Simulation summary

Q: What does r²SCAN on HSE06 geometries give for the Sc(Mg)–Ga(Mg) center in MgO (charge +1, spin 1/2, about C2v symmetry, nucleus: Mg with 6 O at 2.02 to 2.15 Å, 4.38 Å from the atom with the most spin, mean of 2 alike) (remark: this charge is never the stable one; the isotropic part lacks core polarization)?
A: The A_iso(²⁵Mg) is -7.10 MHz and the axial component b of the ²⁵Mg hyperfine tensor (A_∥ = A_iso + 2b) is -0.38 MHz.